DFT results

Compound & Space group & System & Theory & Remark & E_surf [J/m^2] \\
\hline
BiScSe2 & R-3m & (01-18) surface plane & r2SCAN+rVV10 & perhaps lowered by a distortion & 0.43 \\
As4CdIn2Si & I-42m & (1 1 0) surface plane & r2SCAN+rVV10 & - & 0.74 \\
Ho3VO6 & R-3 & (0001) surface & DFT (r2SCAN) & - & 1.38 \\
Fe2HoSi2 & I4/mmm & (1 1 6) surface plane & DFT (r2SCAN) & - & 1.86 \\
PrZnGa3 & I-4m2 & (112) surface & DFT (r2SCAN) & - & 0.76 \\
Ti4V3 & P21/m & (104) surface & DFT (r2SCAN) & - & 2.05 \\
O12Y4Zr3 & P1 & (0 1 -2) surface plane & DFT (r2SCAN) & - & 1.06 \\
TmBi2O4Cl & P4/mmm & (001) surface & r2SCAN+rVV10 & - & 0.56 \\
In3Pt2Sc3 & P-62m & (21-31) surface plane & DFT (r2SCAN) & - & 1.36 \\
Ge2Os2Th & I4/mmm & (1 0 5) surface plane & r2SCAN+rVV10 & - & 1.83 \\
half-Heusler NiSbZn & - & (1 0 0) surface plane, spin-restricted & DFT (r2SCAN) & - & 1.25 \\
Cs2Cr3Te6 & C2/m & (131) surface & DFT (r2SCAN) & - & 0.26 \\